Computed values

Task: estimate the DFT-PBEsol result for Ti6InBi (Amm2).
Answer: crystal density 7.12 g/cm³, ΔE vs. competing phases 8 meV atom⁻¹ and density of states at the Fermi level 0.82 per eV per atom

Task: estimate the DFT-r2SCAN result for Ti7NbN8 (Fm-3m).
Answer: crystal density 5.81 g/cm³, ΔE vs. competing phases 27 meV atom⁻¹, cohesive energy 6.69 eV/atom and density of states at the Fermi level 0.40 per eV per atom

Q: What does DFT-r2SCAN give for InSbO4 (P21/c) (no spin)?
A: The crystal density is 6.81 g/cm³ and the cohesive energy is 4.44 eV/atom.
Experimentally, InSbO4 (tetragonal, P42/mnm) has a density of 6.89 g/cm³ (calculated from lattice parameters).

Q: What does DFT-r2SCAN give for Hf2ZrGeO8 (I-42m)?
A: The crystal density is 8.26 g/cm³, the ΔE vs. competing phases is 11 meV atom⁻¹ and the cohesive energy is 7.04 eV/atom.

Q: What does r2SCAN+rVV10 give for CuMg2InS4 (I-42m)?
A: The crystal density is 3.40 g/cm³, the ΔE vs. competing phases is 44 meV atom⁻¹ and the cohesive energy is 3.96 eV/atom.

Task: estimate the DFT-r2SCAN result for Ag2MgSiSeS3 (Cm).
Answer: crystal density 4.09 g/cm³, ΔE vs. competing phases 56 meV atom⁻¹ and cohesive energy 3.66 eV/atom

Q: What does r2SCAN+rVV10 give for Ca5Cu2N4 (P4/ncc)?
A: The crystal density is 3.29 g/cm³, the ΔE vs. competing phases is 1 meV atom⁻¹ and the cohesive energy is 4.33 eV/atom.

Task: estimate the DFT-r2SCAN result for Fe5Pt3 (Cmmm).
Answer: crystal density 13.22 g/cm³, ΔE vs. competing phases 32 meV atom⁻¹, cohesive energy 5.29 eV/atom and density of states at the Fermi level 0.55 per eV per atom